Simulation summary

| compound | symmetry | case | theory | remark | result |
|---|---|---|---|---|---|
| the reaction CHOH* → COH* + H* on Ni-terminated δ-Ni2Si(100) (axes b < a < c) | - | - | harmonic transition-state theory on rev-vdW-DF2 | this method missed its lab check on barriers | log10 of the forward rate constant in s⁻¹ (200 °C) 7.2; log10 of the forward rate constant in s⁻¹ (300 °C) 8.3; log10 of the forward rate constant in s⁻¹ (400 °C) 9.1; log10 of the backward rate constant in s⁻¹ (300 °C, per site at unit coverages) 9.7 |
| a-SiO<sub>2</sub> with an OH site density of 4.1 sites/nm² | - | full inhibitor layer of methanesulfonic acid (bound by MeSO3H + OH* → CH3SO3* + H2O), 1.45 nm² slab cell, inhibitor loading 3.4 molecules/nm² | r2SCAN+rVV10 | one patch of a glass that a learned potential made; the slab has a lower form | highest occupied level of the slab (relative to vacuum) -7.48 eV; lowest unoccupied level of the slab (relative to vacuum) -1.67 eV |
| Pca2₁ ZrO<sub>2</sub> with Y on 12.5% and Nb on 12.5% of the cation sites | - | zero stress, single Zr<sub>24</sub>Y<sub>4</sub>Nb<sub>4</sub>O<sub>64</sub> SQS, homogeneous polarization switching via the tetragonal phase | DFT-LDA | the same calculation in r2SCAN+rVV10 missed its lab check; real films switch at far lower fields | intrinsic coercive field from the path's steepest slope (forward) 8.9 MV/cm; intrinsic coercive field from the path's steepest slope (backward) 8.5 MV/cm |
| transition state for the gas-phase protolysis reaction ZrF<sub>4</sub> + N<sub>2</sub>H<sub>4</sub> → Zr(NH<sub>2</sub>NH)F<sub>3</sub> + HF | - | singlet pathway | ωB97X-D3(BJ) | - | H-F distance (forming bond) 0.97 Å; H-F Mayer bond order (forming bond) 0.85 |
| Sr7Au3 | P63mc | r2SCAN structure | r2SCAN with spin–orbit coupling + Boltzmann transport with a constant mean free path | the same calculation in r2SCAN missed its lab check | ordinary weak-field Hall coefficient at 295 K (negative if electron-like) (field along a) -5.19 ×10⁻¹⁰ m³/C; ordinary weak-field Hall coefficient at 295 K (negative if electron-like) (field along c) 18.1 ×10⁻¹⁰ m³/C; ordinary weak-field Hall coefficient at 295 K (negative if electron-like) (averaged over directions) 2.56 ×10⁻¹⁰ m³/C |
| AB-type thermal ALD process (A = [RhCl(CO)<sub>2</sub>]2, B = SiH<sub>3</sub>CH<sub>3</sub>) for RhSi on Si-terminated RhSi(011) in the MnP structure (lattice constants b < a < c) | - | doses: 10 Pa for 2 s then 100 Pa for 10 s, with 5 s purges | a mean-field microkinetic model on rev-vdW-DF2 (worse than guessing on published processes) | this model missed its lab check; growth from the precursor alone may be false; the model has no sink for the precursor's carbon, so any that stays limits growth; some by-products' volatility is assumed; saturation is unsure, as dense layers rebuild the surface; unlimited, CVD-like growth from an endless supply of gas, with solid C favoured; the amount may depend on the film's assumed reach | net Rh growth per cycle (400 °C) 37 atoms/nm²; net Si growth per cycle (400 °C) 50 atoms/nm² |
| amorphous In-Ga-Zn-O (In:Ga:Zn = 10:1:1) | - | O atom (bonded to 4 In at 2.12 to 2.30 Å) (the lower in coupling of 2 such), pristine, quenched model 4 | r2SCAN with semicore states | such values missed their lab check; a learned potential made the glass | quadrupole coupling C_Q of ¹⁷O 1.34 MHz |
| pristine Cu(111) | - | inhibitor layer of pyrrole (bound by pyrrole → C4H4N* + ½ H2), 1.48 nm² of surface per supercell | rev-vdW-DF2//r2SCAN+rVV10 | r2SCAN+rVV10 missed its lab check on layers' densities and losses; the full layer is unfavourable at 200 °C and 100 Pa | reaction energy per added molecule (from 3.4 to 4 per nm²) 0.07 eV; reaction energy per added molecule (from 4 to 4.7 per nm²) 0.55 eV |